| formula | case | functional | change in perpendicular dipole moment per cell from the starting surface to the end of the step (positive towards the vacuum, any evolved gas removed) [e Å] |
|---|---|---|---|
| (10-10) α-quartz SiO2 bearing 7.6 vicinal OH groups per nm² | etch step (*O)Si(OH)3 + H2O(g) → *OH + Si(OH)4(g) (H2O breaking the last Si-O back bond; once the site has reacted with 2 H2O), 1.31 nm² slab model | r2SCAN+rVV10 | -0.29 |
| H-terminated Si(110) (one H per surface Si atom) | etch step (*Si)(*SiH)2SiF + H2O2(g) → (*SiH)2SiF(OH) + *Si(OH) (H2O2 breaking the Si-Si back bond), 1.25 nm² slab model | r2SCAN+rVV10 | 0.15 |